DFT results

CaCuGa in Pnma by DFT (r2SCAN) -> zz component of the Ca electric-field-gradient tensor in its principal axis system 1.18 ×10²¹ V/m², electric field gradient asymmetry η at the calcium nucleus 0.34, Ca quadrupolar coupling constant CQ (absolute value) 1.16 MHz, highest-frequency Ca NQR line 0.246 MHz, zz component of the Cu electric-field-gradient tensor in its principal axis system 2.88 ×10²¹ V/m², electric field gradient asymmetry η at the copper nucleus 0.47
Ba2CuMgSb2F14 in P-1 by r2SCAN+U -> occupation n_5p per Sb atom 1.1, occupied Sb 5p band center relative to the valence band maximum -4.58 eV, occupation n_2p per F atom 5.7, occupied F 2p band center relative to the valence band maximum -3.54 eV
Y2Pt3ZnAl4 in P-4m2 by DFT (r2SCAN) -> unscreened plasma energy of the conduction electrons 4.88 eV, minimum Drude plasma frequency over polarization directions 3.06 eV, lowest plasmon energy 15.06 eV, quasi-static Q_LSPR (−ε1/ε2) at 633 nm 0.93, αs (opaque sample) 34 %, visible transmittance T_vis at a film thickness of 10 nm 38 %
CaF8Li2Pb in I-4, No. 82 by DFT (r2SCAN) -> zz component of the Ca electric-field-gradient tensor in its principal axis system -0.89 ×10²¹ V/m², electric field gradient asymmetry η at the calcium nucleus 0.00, Ca quadrupolar coupling constant CQ (absolute value) 0.879 MHz, highest-frequency Ca NQR line 0.188 MHz, zz component of the Pb electric-field-gradient tensor in its principal axis system -3.50 ×10²¹ V/m², electric field gradient asymmetry η at the lead nucleus 0.00